Computed values

At the r2SCAN+rVV10 level, CrTeS in P3m1 shows a size of the spin moment per chromium atom with spin-orbit interaction included of 2.62 μB, a size of the spin moment per tellurium atom with spin-orbit interaction included of 0.16 μB and a total spin magnetization with SOC of 2.58 μB per formula unit.
According to r2SCAN, CaPd2 in P6_3/mmc has a 4d orbital population per Pd atom (occupied states) of 9.5 and a centroid of the occupied Pd 4d PDOS (EF = 0) of -2.75 eV.